Simulation summary

Crystal & Symmetry & System & Theory & Remark & Result \\
\hline
trigonal ScAgTe$_2$ & No. 156 & - & MACE-MPA-0 (machine-learned potential) & - & shear modulus (Hill average) 12.73 GPa; Young's modulus (Hill average) 34.73 GPa; elastic constant C11 60.96 GPa; elastic constant C12 29.30 GPa; elastic constant C13 34.52 GPa; elastic constant C33 64.89 GPa \\
tetragonal CaPdPtGe$_2$ & No. 119 & - & AM05 & - & density of states within about 0.2 eV of the Fermi level 0.529 states/eV per atom \\
orthorhombic Pt$_6$Co$_5$Si & No. 65 & - & DFT (PBEsol) & - & net magnetic moment 0.89 μB per atom \\
orthorhombic Sc$_2$S$_3$ (scandium(III) sulfide) & No. 70 & at 1.5 GPa & DFT (PBEsol) & - & volume 20.0 Å³ per atom \\
AlSn & P-6m2 & - & DFT (LDA) & - & volume 21.6 Å³ per atom \\
triclinic C$_{18}$H$_{14}$O$_2$Se$_2$ & No. 2 & +0.75% biaxial strain in the (010) plane & evGW0@r2SCAN & - & calculated smallest direct gap 2.494 eV \\
monoclinic CdGa$_4$Sb$_4$Se & No. 8 & - & hybrid DFT (HSE06) & - & mean electron effective mass 0.04 electron masses \\
tetragonal SrPbO$_3$ (strontium plumbate) & No. 140 & - & DFT (PBEsol) & without LO-TO splitting & highest zone-center phonon frequency 601 cm⁻¹ \\